DFT results

amorphous InGaZnO4 of low density (5.53 g/cm³), O atom (bonded to 3 In; 2.77 Å from the defect) at an O vacancy holding one H (charge +1; as H on metal; the missing O was bonded to 3 In and 1 Ga; nearest metals Ga at 1.9 Å, In at 2.5 Å, In at 2.5 Å, In at 2.6 Å and Ga at 3.3 Å) / HSE06 on r²SCAN geometries (remark: such values missed their lab check; a learned potential made the glass) / ¹⁷O quadrupole coupling constant (C_Q) 3.87 MHz